Simulation summary

Formula & Symmetry & Case & Functional & Remark & Result \\
\hline
NiPt$_{2}$ & Cmcm & - & r²SCAN & - & net spin moment 0.51 μ_B/atom \\
ZnMgC & P4$_{2}$22 & - & LDA & doubtful: it includes the strain energy of another functional's geometry & ΔE$_{f}$ 0.43 eV/atom \\
C$_{2}$H$_{6}$N$_{10}$O$_{2}$ & P-1 & under 2 GPa pressure & PET-OMat-S+D3(BJ) (machine-learned potential) & without LO-TO splitting & highest optical phonon frequency at Γ 2987 cm-1 \\
InMnNb & P6$_{3}$/mmc & - & MACE-MPA-0 (machine-learned potential) & - & ΔE$_{f}$ 0.08 eV/atom \\